Calculated properties

We ran r2SCAN on a Ga atom (bonded to 4 O; 3.99 Å from the defect) at an O vacancy (charge +2; the missing O was bonded to 2 In and 1 Ga; nearest metals In at 2.3 Å, Ga at 2.9 Å, In at 3.0 Å, Ga at 3.7 Å and Ga at 3.8 Å) in a-InGaZnO₄ (remark: such values missed their lab check; a learned potential made the glass) and found that its C_Q(⁷¹Ga) is -15.6 MHz and its η (EFG) is 0.32.
We ran LAK on r²SCAN geometries on a Ga atom (bonded to 5 O; 3.48 Å from the defect) at an O vacancy holding one H (charge +1; as H on metal; the missing O was bonded to 2 In and 2 Ga; nearest metals In at 2.2 Å, Ga at 2.4 Å, Ga at 2.4 Å, In at 2.8 Å and Ga at 3.4 Å) in amorphous In-Ga oxide (In:Ga = 1:1) (remark: such values missed their lab check; a learned potential made the glass) and found that its C_Q(⁷¹Ga) is 28.3 MHz.
We ran HSE06 on r²SCAN geometries on a Ga atom (bonded to 5 O; 3.84 Å from the defect) at interstitial H (charge +1; as a hydroxyl; nearest metals Ga at 2.4 Å, Zn at 2.5 Å, Zn at 2.5 Å, Zn at 2.6 Å and Zn at 2.8 Å) in amorphous Ga-Zn oxide (Ga:Zn = 1:2) (remark: such values missed their lab check; a learned potential made the glass; includes a lasting rearrangement of the glass; the sign means little, as η is near 1) and found that its C_Q(⁷¹Ga) is 28.0 MHz.
When a Ga atom (bonded to 5 O; 3.74 Å from the defect) at an O vacancy holding one H (charge -1; as H on metal; the missing O was bonded to 3 Ga; nearest metals Ga at 1.5 Å, Ga at 1.6 Å, Ga at 2.1 Å, Ga at 2.7 Å and Ga at 3.4 Å) in amorphous In-Ga-Zn oxide (In:Ga:Zn = 1:4:1) is calculated with HSE06 on r²SCAN geometries (remark: such values missed their lab check; a learned potential made the glass; metals trap two of the electrons, and in HSE06 such forms are almost never as stable as charge +1), the C_Q(⁷¹Ga) is 16.6 MHz.
We ran HSE06 on r²SCAN geometries on a Ga atom (bonded to 4 O; 3.26 Å from the defect) at interstitial H (charge -1; as H on metal; nearest metals In at 1.9 Å, In at 1.9 Å, Ga at 2.7 Å, Ga at 2.8 Å and Ga at 3.3 Å) in amorphous InGaO_x (In/Ga = 1/2) (remark: such values missed their lab check; a learned potential made the glass; usually not the lowest form at this charge) and found that its C_Q(⁷¹Ga) is -15.3 MHz.
When a Ga atom (bonded to 4 O; 3.25 Å from the defect) at interstitial H (charge -1; as a hydroxyl; nearest metals Zn at 2.5 Å, Ga at 2.5 Å, Ga at 2.6 Å, Ga at 2.8 Å and Ga at 3.2 Å) in amorphous In-Ga-Zn oxide (In:Ga:Zn = 2:3:1) is calculated with HSE06 on r²SCAN geometries (remark: such values missed their lab check; a learned potential made the glass; metals trap two of the electrons, and in HSE06 such forms are almost never as stable as charge +1), the C_Q(⁷¹Ga) is -18.8 MHz.
When a Ga atom (bonded to 4 O; 3.59 Å from the defect) at an O vacancy holding two H (charge 0; as two H on metals; the missing O was bonded to 2 Ga and 1 Zn; nearest metals Ga at 1.9 Å, Zn at 1.9 Å, Ga at 2.2 Å, Ga at 2.8 Å and In at 3.6 Å) in amorphous indium gallium zinc oxide with an atomic ratio of In:Ga:Zn = 2:1:1 is calculated with LAK on r²SCAN geometries (remark: such values missed their lab check; a learned potential made the glass; includes a lasting rearrangement of the glass; the sign means little, as η is near 1), the C_Q(⁷¹Ga) is 22.8 MHz.
When a Ga atom (bonded to 4 O; 3.44 Å from the defect) at an O vacancy holding one H (charge +1; as H on metal; the missing O was bonded to 2 Ga and 1 Zn; nearest metals Zn at 1.9 Å, Ga at 1.9 Å, Ga at 1.9 Å, Ga at 3.2 Å and Ga at 3.4 Å) in amorphous indium gallium zinc oxide with an atomic ratio of In:Ga:Zn = 1:1:4 is calculated with LAK on r²SCAN geometries (remark: such values missed their lab check; a learned potential made the glass), the C_Q(⁷¹Ga) is 30.1 MHz.